{"formula": "InGaTeO₆", "sg": "P4₂nm, No. 102", "xc": "DFT-HSE06", "computed Eg^dir [eV]": 2.72}
{"formula": "CaCo2O4", "sg": "Pnma", "xc": "DFT-HSE06", "computed Eg^dir [eV]": 3.55}
{"formula": "MgZnIn₂N₂S₂", "sg": "Pca2₁, No. 29", "xc": "DFT-HSE06", "computed Eg^dir [eV]": 1.63, "computed band-gap energy (incl. SOC) [eV]": 1.62}
{"formula": "Y₂O₂(O₂)", "sg": "P3₁21, No. 152", "xc": "B3LYP", "computed Eg^dir [eV]": 6.28, "theoretical density [g/cm³]": 5.09, "decomposition energy (negative if stable) [meV atom⁻¹]": 34}